{"formula": "Ti2HgN2", "sg": "P4mm", "xc": "PET-OMAD-S (machine-learned potential)", "volume per atom [A^3/atom]": 15.9}
{"formula": "Ti4AlN3", "sg": "P63/mmc", "case": "-1.6% biaxial strain in the (0001) plane", "xc": "PBEsol", "εzz (z normal to the (0001) plane) [%]": 0.943}
{"formula": "AuInSn", "sg": "F-43m", "case": "on the lattice of PtInSn", "xc": "WC", "computed VBM–CBM gap [eV]": 0.00}
{"formula": "MnFeNi6", "sg": "P4/mmm, tetragonal", "case": "under biaxial strain of -1.5% in the (110) plane", "xc": "PBEsol", "volume per atom [A^3/atom]": 10.5}